| crystal | space group | system | theory | remark | K0 [GPa] |
|---|---|---|---|---|---|
| SnSi3S8 | C2 | - | MACE-MPA-0 (machine-learned potential) | - | 24 |
| La2TaPt4Si3 | P-4m2 | keeping the Ca2TaPt4Si3 lattice | PET-OMat-S (machine-learned potential) | - | 172 |
| Ta3W2Co | Cmmm | - | EAM (force field) | - | 198 |
| Ti15Al6Bi2As | Fmmm | - | PET-MAD-S 1.6 (machine-learned potential) | - | 106 |
| BaPbBr | R-3m | keeping the BaPbI lattice | SevenNet-0+D3(BJ) (machine-learned potential) | - | 9 |
| La2FeIr4Ga3 | P-4m2 | - | DFT-PBEsol | not the ground state | 148 |
| Y2Pt2In | P4/mbm | - | DFT-PBEsol | - | 109 |
| ordered HgSnAs0.5Sb1.5 | Cm | - | SevenNet-l3i5 (machine-learned potential) | - | 34 |
| W4MoGe3 | I4/mcm | on the lattice of Nb4MoGe3 | DFT-PBEsol | - | 177 |
| CsAgCdS2 | I-4m2 | - | SevenNet-0 (machine-learned potential) | - | 21 |
| Ag2Cu5 | I4/mmm | initial structure: I4/mmm | EAM (force field) | - | 138 |
| V2RhPt | Cmmm | - | DFT-PBEsol | - | 262 |